Computed values

crystal & space group & case & functional & result \\
\hline
HfZrTi$_{2}$O$_{8}$ & P$\bar{4}$m2 & -2.4% biaxial strain in the (110) plane & PET-OMAD-S (machine-learned potential) & E(ε) − E(0) 8.874 meV atom⁻¹; average of the two in-plane principal stresses (tension taken as positive) -4.684 GPa \\
KAgAlF5 & Pmmm & +3.38% shear strain between [001] and [100] & DFT (PBEsol) & E(ε) − E(0) 0.722 meV atom⁻¹; shear stress 0.459 GPa \\
SnSi$_{3}$ & Fmm2 & +3% uniaxial strain along [001] & DFT-LDA & E(ε) − E(0) 6.042 meV atom⁻¹; uniaxial tensile stress (negative in compression) 2.767 GPa \\
SiC & R-3m & +1.6% uniaxial strain along [11-20] & AM05 & E(ε) − E(0) 3.766 meV atom⁻¹; uniaxial tensile stress (negative in compression) 6.740 GPa \\